## amorphous InGaZnO4 of low density (5.53 g/cm³), O atom (bonded to 1 In and 3 Zn at 1.93 to 2.22 Å), defect-free, quenched sample 7
HSE06 on r²SCAN geometries results
remark: such values missed their lab check; a learned potential made the glass
C_Q(¹⁷O): 1.65 MHz